At the GGA-PBE level, La2ScFeO6 (space group P4/mmm, no. 123) (at 3 GPa) shows a DOS near EF (about ±0.2 eV) of 0.404 states/eV per atom and a spin polarization near the Fermi level of -77.19 %.

At the WC level, MgBe4Au3 (space group R3, no. 146) shows a DOS near EF (about ±0.2 eV) of 0.192 states/eV per atom.

According to GGA-PBEsol, Fe2ZrSi2 (space group I4/mmm, no. 139) has a DOS near EF (about ±0.2 eV) of 0.759 states/eV per atom.

At the GGA-PBE level, Ti2GaAl (space group P4/mmm, no. 123) shows a DOS near EF (about ±0.2 eV) of 0.807 states/eV per atom and a ⟨vF⟩ of 3.530 10⁵ m/s.